r²SCAN+rVV10 run on Al-substituted m-phase HfO2 (P21/c) with an Al cation fraction of 12.5% and a compensating O-vacancy fraction of 3.12%, epitaxially strained to the (001) plane of the polar phase at 0% biaxial strain, in its own lowest-energy orientation, single Hf28Al4O62 SQS finished: effective coordination number of Al = 5.4, mean bond length of Al = 1.927 Å, effective coordination number of Hf = 6.5, mean bond length of Hf = 2.116 Å, effective coordination number of O = 3.3, mean bond length of O = 2.087 Å
r²SCAN+rVV10 run on wurtzite AlN with 12.5% Zn and 12.5% Sn on the cation sublattice, relaxed lattice parameters and positions (zero stress), one Al36Zn6Sn6N48 SQS, no configurational averaging finished: effective coordination number of Al = 3.9, mean bond length of Al = 1.895 Å, effective coordination number of Sn = 4.0, mean bond length of Sn = 2.045 Å, effective coordination number of Zn = 3.9, mean bond length of Zn = 2.029 Å
r²SCAN+rVV10 run on wurtzite AlN with 25% Mg and 12.5% Ta on the cation sublattice, (0001) thin film under +3% biaxial strain, one quasirandom Al30Mg12Ta6N48 supercell finished: effective coordination number of Al = 3.8, mean bond length of Al = 1.917 Å, effective coordination number of Ta = 4.0, mean bond length of Ta = 1.964 Å, effective coordination number of Mg = 3.9, mean bond length of Mg = 2.070 Å
r²SCAN+rVV10 run on Sc-doped wurtzite AlN with Sc on 45.8% of cation sites, relaxed lattice parameters and positions (zero stress), one Al26Sc22N48 SQS, no configurational averaging finished: effective coordination number of Al = 4.0, mean bond length of Al = 1.914 Å, effective coordination number of Sc = 4.0, mean bond length of Sc = 2.082 Å, effective coordination number of N = 3.8, mean bond length of N = 1.973 Å
r²SCAN+rVV10 run on AlN, layered hexagonal, buckling suppressed by constraint, cation-site dopants B (12.5%) and Y (12.5%), relaxed lattice parameters and positions (zero stress), one Al36B6Y6N48 SQS, no configurational averaging finished: effective coordination number of Al = 4.3, mean bond length of Al = 1.940 Å, effective coordination number of Y = 4.6, mean bond length of Y = 2.222 Å, effective coordination number of B = 2.7, mean bond length of B = 1.487 Å
r²SCAN+rVV10 run on polar orthorhombic (Pca21) HfO2 with Al on 6.25% of the cation sites and Nb on 6.25% of the cation sites, (001) thin film under 0% biaxial strain, one quasirandom Hf28Al2Nb2O64 supercell finished: effective coordination number of Al = 5.7, mean bond length of Al = 1.960 Å, effective coordination number of Hf = 6.6, mean bond length of Hf = 2.124 Å, effective coordination number of Nb = 6.4, mean bond length of Nb = 2.036 Å
r²SCAN+rVV10 run on tetragonal (P42/nmc) Hf0.5Zr0.5O2 with Al on 12.5% of the cation sites and W on 6.25% of the cation sites, stress-free, one quasi-random Hf13Zr13Al4W2O64 cell (remark: the tetragonal cell is distorted, and is tetragonal only on average) finished: effective coordination number of Al = 4.5, mean bond length of Al = 1.850 Å, effective coordination number of Hf = 6.5, mean bond length of Hf = 2.124 Å, effective coordination number of Zr = 6.3, mean bond length of Zr = 2.129 Å
r²SCAN+rVV10 run on wurtzite AlN with Ca on 16.7% of the cation sites and Hf on 16.7% of the cation sites, (0001) film at -2% biaxial strain, one quasi-random Al32Ca8Hf8N48 cell finished: effective coordination number of Al = 3.9, mean bond length of Al = 1.897 Å, effective coordination number of Ca = 4.0, mean bond length of Ca = 2.261 Å, effective coordination number of Hf = 4.0, mean bond length of Hf = 2.035 Å
r²SCAN+rVV10 run on antipolar orthorhombic (Pbca) ZrO2 with Al on 6.25% of the cation sites and compensating vacancies on 1.56% of the O sites, clamped to the polar phase's (111) plane at +2% biaxial strain, in its own lowest orientation, one quasi-random Zr30Al2O63 cell finished: effective coordination number of Al = 4.7, mean bond length of Al = 1.914 Å, effective coordination number of Zr = 6.7, mean bond length of Zr = 2.157 Å, effective coordination number of O = 3.3, mean bond length of O = 2.138 Å
r²SCAN+rVV10 run on sphalerite-structure AlN:Nd (25 at.% of cations), relaxed lattice parameters and positions (zero stress), one Al36Nd12N48 SQS, no configurational averaging finished: effective coordination number of Al = 3.9, mean bond length of Al = 1.921 Å, effective coordination number of Nd = 4.0, mean bond length of Nd = 2.302 Å, effective coordination number of N = 3.3, mean bond length of N = 1.939 Å
r²SCAN+rVV10 run on layered hexagonal (held flat) Al0.75Sc0.25N with Zn on 4.17% of the cation sites and O on 4.17% of the anion sites, stress-free, one quasi-random Al34Sc12Zn2N46O2 cell finished: effective coordination number of Al = 4.5, mean bond length of Al = 1.964 Å, effective coordination number of Sc = 4.9, mean bond length of Sc = 2.101 Å, effective coordination number of Zn = 4.6, mean bond length of Zn = 2.068 Å
r²SCAN+rVV10 run on centrosymmetric orthorhombic (Pbcn) HfO2 with Al dopants on 6.25% of the metal sites and dopant-compensating vacancies on 1.56% of the O sites, epitaxially strained to the (001) plane of the polar phase at 0% biaxial strain, in its own lowest-energy orientation, single Hf30Al2O63 SQS finished: effective coordination number of Al = 5.4, mean bond length of Al = 1.921 Å, effective coordination number of Hf = 5.8, mean bond length of Hf = 2.089 Å, effective coordination number of O = 2.9, mean bond length of O = 2.077 Å
r²SCAN+rVV10 run on Sc-doped wurtzite AlN with Sc on 25% of cation sites, (0001) thin film under +3% biaxial strain, one quasirandom Al36Sc12N48 supercell finished: effective coordination number of Al = 4.0, mean bond length of Al = 1.923 Å, effective coordination number of Sc = 4.1, mean bond length of Sc = 2.108 Å, effective coordination number of N = 3.8, mean bond length of N = 1.954 Å
r²SCAN+rVV10 run on wurtzite Al0.67Sc0.33N with Ca on 4.17% of the cation sites and Ti on 4.17% of the cation sites, stress-free, one quasi-random Al28Sc16Ti2Ca2N48 cell finished: effective coordination number of Al = 4.0, mean bond length of Al = 1.911 Å, effective coordination number of Sc = 4.0, mean bond length of Sc = 2.078 Å, effective coordination number of Ti = 3.9, mean bond length of Ti = 1.939 Å
r²SCAN+rVV10 run on Y-doped wurtzite Al0.75Sc0.25N with Y on 8.33% of cation sites, (0001) thin film under +3% biaxial strain, one quasirandom Al32Sc12Y4N48 supercell finished: effective coordination number of Al = 3.9, mean bond length of Al = 1.931 Å, effective coordination number of Y = 4.3, mean bond length of Y = 2.242 Å, effective coordination number of Sc = 4.1, mean bond length of Sc = 2.119 Å
r²SCAN+rVV10 run on layered hexagonal AlN alloyed with Dy (4.17% of the cation sublattice), flat layers imposed, relaxed lattice parameters and positions (zero stress), one Al46Dy2N48 SQS, no configurational averaging finished: effective coordination number of Al = 4.6, mean bond length of Al = 1.950 Å, effective coordination number of Dy = 4.9, mean bond length of Dy = 2.190 Å, effective coordination number of N = 4.5, mean bond length of N = 1.955 Å